Formula  Space group  Case  Functional  Remark  Result
monoclinic HfO₂  -  Si-vacancy pair (Si_Hf–V_O), charge +1, spin 1/2, on the O site with 3 Hf at a mean 2.08 Å, about C1 symmetry, nucleus: Hf with 7 O at 2.02 to 2.36 Å, 3.46 Å from the atom with the most spin  r2SCAN on HSE06 geometries  this charge is never the stable one  atomic spin population (Voronoi partitioning) 0.004 electrons
InGaZnO4  P2/m  Sn on In's site next to Zn on Ga's site, Ga and Zn ordered in rows, charge +1, spin 1/2, on the In site with 6 O at a mean 2.19 Å, about Cs symmetry, nucleus: Sn with 6 O at 2.07 to 2.11 Å, part of the defect, 5.81 Å from the atom with the most spin  HSE  -  atomic spin population (Voronoi partitioning) 0.000 electrons
beta-Si₃N₄  -  C-H pair (C_Si–Hᵢ), charge 0, spin 1/2, about Cs symmetry, nucleus: N with 1 C at 1.44 Å and 2 Si at 1.77 Å, 1.44 Å from the atom with the most spin  r2SCAN on HSE06 geometries  this charge is never the stable one  atomic spin population (Voronoi partitioning) 0.076 electrons
diamond cubic Si  Fd-3m  Al on Si's site next to Au on Si's site, charge -1, spin 1/2, about Cs symmetry, nucleus: Si with 3 Si at 2.32 to 2.36 Å and 1 Au at 2.36 Å, 4.11 Å from the atom with the most spin  PBEsol on HSE06 geometries  -  atomic spin population (Voronoi partitioning) 0.013 electrons
rutile SnO₂  #136  Al-vacancy pair (Al_Sn–V_O), charge +2, spin 1/2, about Cs symmetry, nucleus: Sn with 6 O at 2.02 to 2.24 Å, 2.24 Å from the atom with the most spin  PBEsol on HSE06 geometries  -  atomic spin population (Voronoi partitioning) -0.006 electrons
wurtzite GaN  P63mc  Pt on Ga's site, charge 0, spin 3/2, about C3v symmetry, nucleus: Ga with 4 N at 1.93 to 1.95 Å, 3.2 Å from the atom with the most spin, mean of 3 alike  HSE  -  atomic spin population (Voronoi partitioning) 0.007 electrons; integrated p spin density inside the atomic PAW sphere 0.002 electrons; N_d↑ − N_d↓ in the atom's PAW sphere 0.004 electrons
4H-SiC  -  Si-site Mn, 4H polytype, charge -1, spin 2, on the quasi-cubic site of Si, about Cs symmetry, nucleus: Si with 4 C at 1.87 to 1.91 Å, 3.1 Å from the atom with the most spin, mean of 3 alike  HSE  -  atomic spin population (Voronoi partitioning) 0.017 electrons; atomic s spin population ρ_s (PAW sphere) 0.004 electrons; integrated p spin density inside the atomic PAW sphere 0.006 electrons; N_d↑ − N_d↓ in the atom's PAW sphere 0.002 electrons
alpha-quartz SiO₂  -  interstitial Ir atom, charge +1, spin 1, about C2 symmetry, nucleus: Si with 4 O at 1.59 to 1.67 Å, 2.87 Å from the atom with the most spin, mean of 2 alike  PBEsol on HSE06 geometries  -  atomic spin population (Voronoi partitioning) 0.000 electrons
zinc-blende Si₀.₅Ge₀.₅  -  vacancy-vacancy pair (V_Ge–V_Si), an ordered alloy, charge +1, spin 1/2, about Cs symmetry, nucleus: Ge with 4 Si at 2.38 to 2.44 Å, 5.97 Å from the atom with the most spin, mean of 2 alike  r2SCAN on HSE06 geometries  -  atomic spin population (Voronoi partitioning) 0.022 electrons
HfSiO₄  #141  O monovacancy, charge +1, spin 1/2, about Cs symmetry, nucleus: Hf with 7 O at 2.06 to 2.22 Å, 3.12 Å from the atom with the most spin  DD-PBE0 on HSE06 geometries  this charge is never the stable one  atomic spin population (Voronoi partitioning) 0.037 electrons
zinc-blende GaAs  F-43m  vacancy of As next to a vacancy of Ga, charge +1, spin 1/2, about Cs symmetry, nucleus: As with 4 Ga at 2.45 to 2.47 Å, 4.06 Å from the atom with the most spin  PBEsol on HSE06 geometries  sensitive to the k-mesh  atomic spin population (Voronoi partitioning) 0.040 electrons
sinoite (Si₂N₂O)  -  O-vacancy pair (O_N–V_N), charge -1, spin 1/2, about C1 symmetry, nucleus: Si with 1 O at 1.68 Å, 2 N at 1.76 to 1.80 Å and 1 Si at 2.36 Å, 2.36 Å from the atom with the most spin  DD-PBE0 on HSE06 geometries  -  atomic spin population (Voronoi partitioning) 0.211 electrons
cubic Y₂O₃  #206  vacancy-vacancy pair (V_O–V_O), charge -1, spin 1/2, about C2 symmetry, nucleus: Y with 5 O at 2.23 to 2.33 Å, 3.56 Å from the atom with the most spin, mean of 2 alike  PBEsol on HSE06 geometries  -  atomic spin population (Voronoi partitioning) 0.006 electrons